| formula | space group | system | functional | remark | magnetic moment [μB/atom] | expt. |
|---|---|---|---|---|---|---|
| Be2B | - | (111) film, about 11 Å thick, with Ti for the outermost Be | DFT (PBEsol) | - | 0.14 | - |
| cobalt | - | (10-10) thin film, about 11 Å thick, with rhodium in place of the outermost cobalt | LDA (VWN) | - | 1.45 | - |
| YCu | - | (110) thin film, about 7 Å thick, with zirconium in place of the outermost yttrium | DFT-LDA | - | 0.00 | - |
| L12 Fe3Ge | - | (111)-oriented surface, 10.5 Å slab | DFT-LDA | - | 1.64 | - |
| MnPtS4 | P2/m | - | rev-vdW-DF2 | - | 0.47 | - |
| Fe3Sn | P6_3/mmc | (0001)-oriented surface, 6.4 Å slab | DFT (r2SCAN) | - | 1.93 | - |
| molysite (ferric chloride) | - | isolated sheet, 2-layer slab | DFT-LDA | not the ground state | 1.25 | - |
| L12 TiCo3 | Pm-3m | (111)-oriented surface, 6.1 Å slab | DFT (PBEsol) | - | 0.75 | - |
| BaCr2As2 | I4/mmm | - | DFT-LDA | not the ground state | 0.82 | - |
| GdYN2 | P4/mmm | - | DFT (PBEsol) | - | 1.75 | - |
| RhCo4 | I4/m | (110) surface, 11.9 Å film | DFT (r2SCAN) | - | 1.71 | - |
| B27 iron monoboride | - | - | DFT (PBEsol) | - | 0.58 | saturation moment per atom = 0.56 μB (extrapolated to 0 K) |